DFT results

When YbPt4Ge12 in Im-3 is calculated with r²SCAN, the E_f is -0.3 eV atom⁻¹.
When ZnSr2TeO6 in Fm-3m is calculated with HSE, the E_f is -2.0 eV atom⁻¹.
When MgInN (magnesium indium nitride) in P-3m1 is calculated with r2SCAN+rVV10, the E_f is -0.4 eV atom⁻¹.
When intermetallic YBe3Al in I-4m2 is calculated with r²SCAN, the E_f is -0.2 eV atom⁻¹.
When intermetallic CsPt2Bi2 in P6_3/mmc is calculated with r²SCAN, the E_f is -0.3 eV atom⁻¹.
When Ba2Au2Al6Si3 (barium gold aluminum silicide) in I4mm is calculated with r²SCAN, the E_f is -0.4 eV atom⁻¹.
We ran r²SCAN on Hg7Cd in I4/mmm (no spin) and found that its E_f is 0.0 eV atom⁻¹.
When Rb3RhF6 in Fm-3m is calculated with r2SCAN+rVV10, the E_f is -2.6 eV atom⁻¹.
We ran r2SCAN+rVV10 on simple cubic Sb (non-spin-polarized) and found that its E_f is 0.0 eV atom⁻¹. When Sb (amorphous, IV, explosive) is measured, the formation enthalpy is 2.54 kcal/mol, or 0.11 eV/atom (298 K, relative to crystalline Sb III).
When NiBeSi in F-43m is calculated with r²SCAN, the E_f is -0.2 eV atom⁻¹.
When Rb2PdC2 (rubidium palladium carbide) in P-3m1 is calculated with r²SCAN, the E_f is 0.0 eV atom⁻¹.
When Ca3Cu2CN4 in P-4m2 is calculated with r²SCAN, the E_f is -0.7 eV atom⁻¹.
When Pt4Sr4GeP3 in R3 is calculated with r²SCAN, the E_f is -1.2 eV atom⁻¹.
When SrGeH6 in R-3m is calculated with r2SCAN+rVV10, the E_f is -0.1 eV atom⁻¹.
When LiBi2TaO6 in R3 is calculated with r²SCAN, the E_f is -2.1 eV atom⁻¹.
When double perovskite YBa2SbO6 is calculated with r²SCAN, the E_f is -3.0 eV atom⁻¹.
When huntite-type YSc3B4O12 is calculated with r²SCAN, the E_f is -3.3 eV atom⁻¹.
We ran r2SCAN+D4 on BiSeCl in Pnma and found that its E_f is -0.8 eV atom⁻¹.
We ran r²SCAN on intermetallic Mn3CuAu in I4mm and found that its E_f is -0.2 eV atom⁻¹.
We ran r2SCAN+rVV10 on Nb2O4IBr in Pm and found that its E_f is -2.3 eV atom⁻¹.
We ran r²SCAN on Ca2C (calcium carbide) in C2/m and found that its E_f is -0.1 eV atom⁻¹.
We ran r²SCAN on BaMn2Sb2 in I4/mmm and found that its E_f is -0.7 eV atom⁻¹.
We ran r2SCAN+rVV10 on VSbO4 in C2/c and found that its E_f is -2.1 eV atom⁻¹.
When AuLi2PS4 in C2 is calculated with r²SCAN, the E_f is -0.7 eV atom⁻¹.